Calculated properties

formula & case & method & remark & result \\
\hline
amorphous SiO2 functionalized with 4.1 Si-CH3 groups per square nanometer & MoCl5 adsorbed, 1.45 nm² supercell & r2SCAN+rVV10 & one patch of a glass that a learned potential made; the slab may have a lower form & shortest distance from the molecule's Cl to the surface's H 2.86 Å; net Bader charge of the adsorbed molecule 0.00 e \\
amorphous HfO2 with 6.7 OH per nm² & HfCl4 adsorbed on a full inhibitor layer of acetic acid (bound by AcOH + OH* → C2H3O2* + H2O; 6.7 per nm²), less one molecule per cell,, 1.19 nm² cell & r2SCAN+rVV10 & one patch of a glass that a learned potential made & shortest distance from the molecule's Cl to the surface's H 2.47 Å; shortest distance from the molecule's Hf to an inhibitor's O 2.06 Å; height of the precursor's Hf above the undisturbed layer's top heavy atom 0.2 Å; net Bader charge of the adsorbed molecule -0.10 e \\
amorphous Al2O3 with 7.2 OH/nm² & MoO2Cl2 adsorbed on a full inhibitor layer of (dimethylamino)trimethylsilane (bound by SiMe3(NMe2) + H* → SiC3H9* + C2H7N; 2.7 per nm²), less one molecule per cell,, 1.11 nm² supercell & r2SCAN+rVV10 & one patch of a glass that a learned potential made; the slab has a lower form & shortest distance from the molecule's Cl to the surface's H 2.36 Å; shortest distance from the molecule's O to the surface's H 1.72 Å; shortest distance from the molecule's Mo to the surface's O 2.13 Å; height of the precursor's Mo above the undisturbed layer's top heavy atom -1.7 Å; net Bader charge of the adsorbed molecule -0.16 e \\
a-Si3N4 with an areal density of 4.3 per nm² for NH2 and 4.3 per nm² for NH & HfCl4 adsorbed on a full inhibitor layer of methanesulfonic acid (bound by MeSO3H + NH2* → CH3SO3* + NH3; 3.4 per nm²), 1.16 nm² supercell & r2SCAN+rVV10 & one patch of a glass that a learned potential made; the slab has a lower form & shortest distance from the molecule's Cl to the surface's H 2.45 Å; shortest distance from the molecule's Hf to an inhibitor's O 2.21 Å; height of the precursor's Hf above the undisturbed layer's top heavy atom 0.4 Å; net Bader charge of the adsorbed molecule -0.07 e \\